PBEsol on rescaled r2SCAN geometries run on Au in Fm-3m, free-standing 5 nm thick (111) film, 21 atomic layers, 300 K, current along [1-21] (remark: not checked against measurements) finished: ballistic conductance per width (Fermi level shifted by -0.2 eV) = 52.8 G₀/nm, ballistic conductance per width (Fermi level shifted by -0.1 eV) = 53.1 G₀/nm, ballistic conductance per width (Fermi level shifted by +0.1 eV) = 54.3 G₀/nm, ballistic conductance per width (Fermi level shifted by +0.2 eV) = 54.7 G₀/nm